First-principles data

DFT (r2SCAN) run on Sr2MgAg3Sn4 [P-4m2] finished: reflectivity for light of wavelength 450 nm = 44 %, reflectivity for light of wavelength 550 nm = 42 %, reflectivity for light of wavelength 633 nm = 44 %, reflectivity for light of wavelength 650 nm = 47 %
r2SCAN+U run on monoclinic MnMgF5 [P2_1/c, monoclinic] finished: maximum spin moment within an atomic sphere = 3.23 Bohr magnetons, average spin splitting in the highest 1 eV of occupied states = 0.013 eV, average spin splitting within 1 eV above the conduction band minimum = 0.004 eV, ΔE (lowest non-altermagnetic order minus lowest altermagnetic order) = -0.1 meV per magnetic atom
r2SCAN shifted to the HSE06 gap run on trigonal AlGaZnF6 [P312, trigonal] finished: refractive index in the long-wavelength limit = 1.54, electronic dielectric constant = 2.36, refractive index n (λ = 589 nm) = 1.56, long-wavelength refractive-index anisotropy = 0.007, birefringence at 589 nm = 0.009, Abbe no. = 35
r2SCAN+U+rVV10 run on Fe(NH3)3F3 [P21/c] finished: mean Fe Bader volume = 7.7 Å³, mean N Bader volume = 16.1 Å³, mean H Bader volume = 3.0 Å³, mean F Bader volume = 15.7 Å³
DFT (r2SCAN) run on orthorhombic GaIrMg [I2_12_12_1, orthorhombic] finished: hyperbolic bandwidth = 0.00 eV, mean imaginary dielectric constant ε₂ due to interband transitions at wavelengths of 800 to 2500 nm = 48
DFT (r2SCAN) run on monoclinic Rh6La2Sb [C2/m, monoclinic], Mössbauer hyperfine parameters of 121Sb finished: Sb IS vs. InSb = 2.48 mm/s, Sb Mössbauer quadrupole coupling constant e²qQ = 3.41 mm/s, main component V_zz of the EFG tensor at Sb = -7.78 ×10²¹ V/m², electric field gradient asymmetry η at the antimony nucleus = 0.17
r2SCAN+rVV10 run on orthorhombic Eu3AsSe2 [Immm, orthorhombic] finished: Eu 5d projected DOS at the Fermi level (states/eV per Eu atom) = 0.13, Eu 4f projected DOS at the Fermi level (states/eV per Eu atom) = 2.19, As 4s projected DOS at the Fermi level (states/eV per As atom) = 0.004, As 4p projected DOS at the Fermi level (states/eV per As atom) = 0.28, Se 4p projected DOS at the Fermi level (states/eV per Se atom) = 0.10
DFT (r2SCAN) run on rhombohedral AuRh4Ti3 [R-3m, rhombohedral] finished: single-crystal elastic constant C11 = 303 GPa, single-crystal elastic constant C12 = 188 GPa, single-crystal elastic constant C13 = 153 GPa, single-crystal elastic constant C33 = 290 GPa, single-crystal elastic constant C44 = 29.0 GPa, single-crystal elastic constant C14 = -37.6 GPa